When Cd7Sn (Fm-3m, #225) is calculated with HSE12, the density of states within about 0.2 eV of the Fermi energy is 0.281 states/eV per atom. We ran GGA-PBEsol on Mg3BeH4F4 (C2, #5) and found that its ΔEf is -1.66 eV/atom. We ran GGA-PBEsol on AgTlSe2 (R-3m) (+1.2% biaxial strain in the (11-20) plane) (remark: without LO-TO splitting) and found that its ω_max(Γ) is 139 cm^-1. When LaAuO (P4/nmm, #129) is calculated with DFT-LDA, the C44 is 12.10 GPa, the Hill-averaged Poisson ratio is 0.375, the aggregate compressional wave velocity VP is 3.519 km s⁻¹, the isotropic aggregate VS is 1.573 km s⁻¹, the Debye temperature from elastic wave velocities is 196.9 K and the hole effective mass (harmonic mean over directions) is 0.495 m₀. We ran MS2 on IrAl5 (Pmmm, #47) (+2.4% biaxial strain in the (010) plane) and found that its density of states within about 0.2 eV of the Fermi energy is 0.354 states/eV per atom. When Sb2Ti4O11 (C2/m, #12) is calculated with GGA-PBEsol (remark: without LO-TO splitting), the ω_max(Γ) is 907 cm^-1. When RuPdInGa (Pmmm, #47) is calculated with TPSS, the volume is 15.5 Å³/atom. We ran AM05 on AuIn2 (Fm-3m) (remark: without LO-TO splitting) and found that its ω_max(Γ) is 132 cm^-1. When Ti3Mo4 (R3m, #160) is calculated with r²SCAN, the density of states within about 0.2 eV of the Fermi energy is 0.952 states/eV per atom. When RuCu2Al3 (P-3m1, #164) is calculated with BLYP, the density of states within about 0.2 eV of the Fermi energy is 0.328 states/eV per atom. When Ti4IrAg (P4/mmm, #123) (at 8 GPa) is calculated with GGA-PBEsol, the calculated VBM–CBM gap is 0.00 eV. When Na3CdH5 (I4/mcm) is calculated with r²SCAN, the lowest zone-center optical phonon frequency (negative if imaginary) is -183.8 cm^-1, the mean electronic dielectric constant ε∞ is 3.354, the zero-frequency electronic refractive index (directional average) is 1.831 and the optical anisotropy Δn (ne − no) is 0.021. When rutile PbO2 is calculated with HSE, the calculated VBM–CBM gap is 0.37 eV. When it is measured, the optical gap is 1.7 eV (β). We ran GGA-PBEsol on AuCuInGaTe4 (I-4, #82) and found that its Hill shear modulus is 20.57 GPa, its VRH-averaged elastic modulus E is 54.64 GPa, its C11 is 70.67 GPa, its C12 is 45.14 GPa, its C13 is 44.12 GPa and its C33 is 68.76 GPa. We ran SOGGA on AgRuGa (Pmmm, #47) and found that its ΔEf is 0.19 eV/atom. We ran r²SCAN0+SOC on ceria (CeO2) (Fm-3m, #225) and found that its calculated VBM–CBM gap is 4.50 eV. In the lab, it shows a band gap of 3.19 eV.